Calculated properties

At the optB86b-vdW level, Ba16CuZn3Ga4N16 (P-1, triclinic) shows a calculated band-gap energy of 0.00 eV.
At the HSE06 level, (PH4)Cl·3HF (P1) shows a calculated band-gap energy of 7.06 eV.
At the HSE06 level, ZrRuTe (F-43m) shows a calculated band-gap energy of 1.75 eV.
At the r2SCAN level, Ba3Pt4As4 (Immm) shows a calculated band-gap energy of 0.00 eV.
At the HSE06 level, GaP (R3m) shows a calculated band-gap energy of 2.17 eV. Experimentally, GaP (zincblende, F-43m) has a band gap of 2.27 eV (300 K).
According to r2SCAN, Cu3Ga (P63/mmc, hexagonal) has a calculated band-gap energy of 0.00 eV.
At the HSEsol level, KCuSn2Te3 (P63mc, hexagonal) shows a calculated band-gap energy of 0.98 eV.
At the HSE06+D3 level, ordered WTe0.5Se1.5 (P-6m2, hexagonal) shows a calculated band-gap energy of 0.99 eV.